Computed values

* Si5CGe4 (space group I-4m2, no. 119), under 3 GPa pressure: r2SCAN+SOC cell volume per atom 18.2 A^3/atom
* ZnAlAsSe (space group R3m, no. 160), -1% biaxial strain parallel to (0001): PBEsol on HSE06 bands + SOC electron mobility averaged over all directions at 300 K 1057 cm² V⁻¹ s⁻¹, average in-plane electron mobility at 300 K (strain plane) 986.6 cm² V⁻¹ s⁻¹, μe at 300 K (⊥ strained plane) 1197 cm² V⁻¹ s⁻¹, one-third of the trace of the hole mobility tensor at 300 K 160.7 cm² V⁻¹ s⁻¹, mean mobility of holes parallel to the strained plane at 300 K 213.4 cm² V⁻¹ s⁻¹, μh (300 K, perpendicular to the strained plane) 55.41 cm² V⁻¹ s⁻¹
* NaNCO (space group R-3, no. 148): r2SCAN meta-GGA lowest ω_opt(Γ) (< 0 if imaginary) 57.69 cm⁻¹, relative permittivity εr (electronic contribution, averaged over directions) 2.027, n_avg (long-wavelength limit, mean over directions) 1.424, birefringence (ne − no) 0.268
* V2PtS2Se4 (space group P3m1, no. 156): rVV10 enthalpy of formation -0.58 eV per atom
* Ge2SSe (space group I4_1/amd, no. 141): WC enthalpy of formation -0.27 eV per atom
* La6N4SO (space group C2/m, no. 12): r2SCAN meta-GGA density 6.659 g/cm3, average nearest-neighbor distance ⟨dNN⟩ 2.608 angstrom, length of lattice vector a 19.93 angstrom, lattice parameter b 3.775 angstrom, lattice parameter c 6.565 angstrom, lattice angle β of the conventional cell 108.8 degrees
* SrCuH3 (space group Cmc2_1, no. 36), under 2.5 GPa pressure: DFT (PBEsol) (remark: doubtful) total (electronic + ionic) dielectric constant 12.2
* Ba2Al3Si (space group P-6m2, no. 187): DFT (PBEsol) C33 67.43 GPa, C44 31.31 GPa, isotropically averaged Drude plasma energy 3.049 eV, basal-plane Drude plasma energy ħω_p 3.633 eV, intraband plasma frequency ωp (E ∥ c) 1.227 eV, direction-averaged resistivity scaling figure of merit (ρ0λ) 22.68 10⁻¹⁶ Ω m²